Pb4Cd3S5Te2 (P1) by HSE06 -> calculated largest eigenvalue gap in the neighborhood of the Fermi level 1.244 eV, calculated ε(lowest unoccupied) − ε(highest occupied) 1.244 eV
Mg3Ag3Sn (P6_3/m), Vac_Sn^{0} defect, 28 atoms per supercell, pure elements as reference by MS1 (remark: doubtful: it includes the strain energy of another functional's geometry) -> formation energy 1.3 eV
Mg7PbS4Se2Te2 (I4mm) by r2SCAN -> electron effective mass m* 0.37 m_0
Ni5Sn (R32), Co substituting for Ni (next to 9 Ni and 3 Sn), 1 in 20 by r2SCAN -> average DOS within approximately ±0.4 eV of the Fermi level 1.109 states/eV per atom, DOS spin polarization near EF -48.83 %, net spin magnetic moment per cell 7.959 μB, maximum atom-resolved spin moment 1.684 μB